compound  symmetry  system  method  remark  result
diamond-cubic Ge  Fd-3m  Ga on Ge's site next to S on Ge's site, net spin 1 μB at charge 0 and 0 μB at charge -1  DD-r2SCAN  it has rearranged away from the named sites; such values missed their lab check  vertical photoionization energy (electron release from charge -1) 0.64 eV; vertical emission energy if radiative (hole capture at charge -1) 0.07 eV
α-Al2O3  R-3c  interstitial Al, net spin 0 μB at charge +1 and 1 μB at charge 0, in a metastable form at charge +1  DD-r2SCAN  a lower electronic state was found; such values missed their lab check  vertical photoionization energy (electron release from charge 0) 4.65 eV; vertical emission energy if radiative (hole capture at charge 0) 5.50 eV
ordered Hf0.5Zr0.5O2  No. 7  La incorporated on the Hf sublattice, net spin 2 μB at charge +1 and 1 μB at charge 0  HISS  the same atoms are lower as another defect; the host also self-traps holes; such values missed their lab check  vertical photoionization energy (hole release from charge +1) 2.54 eV
diamond cubic elemental silicon  No. 227  Au at a substitutional site complexed with a Li interstitial defect, net spin 1 μB at charge -1 and 0 μB at charge -2  HISS  such values missed their lab check  vertical photoionization energy (electron release from charge -2) 0.21 eV; vertical emission energy if radiative (hole capture at charge -2) 1.21 eV
monoclinic hafnium dioxide  -  N incorporated on the O sublattice complexed with Ta incorporated on the Hf sublattice, on the O site with 4 Hf neighbours at a mean 2.20 Å, net spin 0 μB at charge 0 and 1 μB at charge -1  HSE06  such energies were too low in their lab check  vertical photoionization energy (electron release from charge -1) 1.52 eV
monoclinic zirconium oxide  -  Mg incorporated on the Zr sublattice, net spin 1 μB at charge +1 and 0 μB at charge 0  DD-r2SCAN  the same atoms are lower as another defect; the host also self-traps holes; such values missed their lab check  vertical photoionization energy (hole release from charge +1) 2.70 eV
rutile (titania)  -  Fe incorporated on the Ti sublattice, net spin 3 μB at charge +1 and 4 μB at charge 0  HISS  one charge is never the lowest (negative U); the spin is unsure; depends on the cell's size; the host also self-traps holes; such values missed their lab check  vertical photoionization energy (hole release from charge +1) 1.82 eV
monoclinic gallia  -  N incorporated on the O sublattice complexed with a missing Ga atom, on the Ga site with 4 O neighbours at a mean 1.84 Å and the O site with 3 Ga neighbours at a mean 1.87 Å, net spin 0 μB at charge -2 and 1 μB at charge -3  DD-r2SCAN  one charge is never the lowest (negative U); a lower electronic state was found; the pair isn't bound at some charges; such values missed their lab check  vertical photoionization energy (electron release from charge -3) 4.40 eV